Nb3V5 (0 1 0) surface (Cmmm), 11.1 Å thick layer / DFT (PBEsol) / electronic density of states near the Fermi level (within about 0.2 eV) 1.511 states/eV per atom
WC-type niobium(III) nitride, palladium replacing niobium, substitution level 1/18 / HSE06 hybrid DFT / ΔE_sub 4.5 eV
ordered Mg0.2Hg0.6Zn0.2Te (11-20) surface (R3m), 9.1 Å thick layer / r2SCAN+D3(BJ) / electron affinity 4.0 eV
Mn5Si (P-62m) / DFT (PBEsol) / volume 10 Å3/atom
CdSbO2Cl (P21/m) / SG4 / calculated minimum direct band gap 2.483 eV
In4Al4P7As (P2), Sn substituting for P (site 3 of 5), 1 in 14 / r2SCAN+rVV10 (remark: doubtful) / net spin magnetisation per cell 0.325 Bohr magnetons / largest local magnetic moment (spin contribution) 0.115 Bohr magnetons
V3RuTe6 (R-3) / PET-OMat-S (machine-learned potential) (remark: not the ground state; doubtful: the cell and its end members may not have kept one structure) / E_mix (ref. Ru2Te3 and V2Te3, both R-3) 20.82 meV per atom
In5GaP5As (P3m1), neutral In vacancy (site 3 of 5), 48-atom cell, from the pure elements / r2SCAN meta-GGA (remark: doubtful) / E_f 4.3 eV
Nb3Rh (Pm-3n), molybdenum replacing rhodium, substitution level 1/8 / r2SCAN meta-GGA (remark: doubtful) / ΔE_sub 1.2 eV
CuPtSb (Cmce) / DFT-LDA / electronic density of states near the Fermi level (within about 0.4 eV) 0.378 states/eV per atom
Co5Pt2 (0 0 1) surface (C2/m), 17.1 Å thick layer / N12 (remark: doubtful: it includes the strain energy of another functional's geometry) / E_surf 2.4 J/m2
Ru2CuAl3 (1 0 0) surface (Pmma), 10.4 Å thick layer / HSE06 hybrid DFT (remark: doubtful: it includes the strain energy of another functional's geometry) / E_surf 2.2 J/m2
Ni4AuS8 (F-43m) / vdW-DF-cx / electronic density of states near the Fermi level (within about 0.4 eV) 0.559 states/eV per atom
Rh4PdAl5 (P4/mmm) / SG4 / calculated bandgap energy 0.0 eV
ScGeSbSe4 (R3m) / r2SCAN meta-GGA / electronic density of states near the Fermi level (within about 0.4 eV) 0.110 states/eV per atom
Ti4SiBi2 (1 0 1) surface (I4/mcm), 6.6 Å thick layer / r2SCAN meta-GGA / calculated bandgap energy 0.0 eV
SnTe (stannous telluride) (Pnma), selenium replacing tellurium, 25% Se substitution / r2SCAN+rVV10 / lattice constant a 12.03 Å / unit-cell parameter b 4.341 Å / unit-cell parameter c 4.758 Å / mean distance between the dopant and its 3 nearest neighbours 2.783 Å / atomic volume change ΔΩ/Ω_0 -3.687 %
NaPS3 (P21/m) / rMS-RPBEl / calculated largest energy gap near the Fermi level 2.563 eV / calculated energy gap between occupied and unoccupied states 2.563 eV
AlSb (aluminium antimonide) (P42/mnm), (1 1 0) surface, 13.3 Å thick layer / DFT-LDA / electron affinity 4.4 eV [experiment: AlSb (F-43m): electron affinity 3.65 eV (single crystal, (110) face, photoelectric threshold minus gap)]
Rh2ZnIn2 (1 0 0) surface (P4/mbm), 9.8 Å thick layer / HSE06 hybrid DFT / WF 4.1 eV
In3Se4 (1 1 0) surface (C2/m), 3.8 Å thick layer / HSE06 hybrid DFT (remark: doubtful: a missing or small moment may come from starting with too little spin, or none) / electronic density of states near the Fermi level (within about 0.2 eV) 0.793 states/eV per atom
Ta3Mo (1 0 0) surface (I4/mmm), 9.2 Å thick layer / r2SCAN+SOC / electronic density of states near the Fermi level (within about 0.2 eV) 1.052 states/eV per atom
TaIrZn2 (F-43m), copper replacing zinc (next to 4 Ir and 4 Zn), substitution level 1/16 / r2SCAN+rVV10 / ΔE_sub 0.6 eV
Zr4PdAg (1 0 1) surface (P4/mmm), 12.6 Å thick layer / HSE06 hybrid DFT / calculated bandgap energy 0.0 eV